Simulation summary

orthorhombic CaZrF6 (calcium hexafluorozirconate) in Cmme, neutral antisite Ca on the Zr sublattice, 32-atom supercell by r²SCAN+D3(BJ) => net spin moment of the cell 2 μB
rhombohedral Sr3Bi2S4Te2 in R-3m, K substituting for Sr (site 2 of 2), 1/9 substitution by r²SCAN+D4 (remark: doubtful: the moment doesn't fit the electron count, so bands are partly filled on this k-mesh) => net spin moment of the cell 0.514 μB, largest spin moment on one atom 0.139 μB
Ba4GaTaO8 in Cmmm, Rb substituting for Ba (site 1 of 2), 12.5% Rb by DFT-r2SCAN => net spin moment of the cell 1 μB, largest spin moment on one atom 0.235 μB
orthorhombic NbVO5 in Pnma, Au substituting for vanadium, 1/4 substitution by TASK (remark: doubtful: the moment doesn't fit the electron count, so bands are partly filled on this k-mesh) => net spin moment of the cell 0.500 μB, largest spin moment on one atom 0.128 μB
ordered inverse spinel magnesium orthotitanate, vanadium substituting for Mg (6-fold site), 1/8 substitution by vdW-DF => net spin moment of the cell 3 μB, largest spin moment on one atom 2.283 μB
rhombohedral SrPuO4 in R-3m, N substituting for O (4-fold site), 1/16 substitution by r²SCAN+SOC => net spin moment of the cell 6.745 μB, largest spin moment on one atom 2.298 μB, largest orbital moment on one atom, in size 1.300 μB
Cs6Fe2O5 in Cm, Ba substituting for Cs (18-fold site), 1 in 12 by DFT-r2SCAN (remark: doubtful: the moment doesn't fit the electron count, so bands are partly filled on this k-mesh) => net spin moment of the cell 0.567 μB, largest spin moment on one atom 3.270 μB
rhombohedral Li4SrBi2 in R-3m, neutral Bi-site vacancy, 49-atom supercell by TM (remark: doubtful) => net spin moment of the cell 0.249 μB, largest spin moment on one atom 0.003 μB
Sr2Ti3O8 in C2/m, In substituting for Ti (site 2 of 2), 1 in 6 by DFT-PBEsol => net spin moment of the cell 0.994 μB, largest spin moment on one atom 0.134 μB
orthorhombic strontium stannate in Pnma, In substituting for Sn, 25% In doping by optB88-vdW (remark: doubtful: the moment doesn't fit the electron count, so bands are partly filled on this k-mesh) => net spin moment of the cell 0.789 μB, largest spin moment on one atom 0.080 μB
monoclinic GeSiN2O in Pc, F substituting for O (next to 1 Ge and 1 Si), 1/8 substitution by r²SCAN+D3(BJ) => net spin moment of the cell 1 μB, largest spin moment on one atom 0.130 μB
Cd2B2O5 in P-1, Hg substituting for B (site 1 of 2), 1 in 8 by DFT (LDA) => net spin moment of the cell 1 μB, largest spin moment on one atom 0.557 μB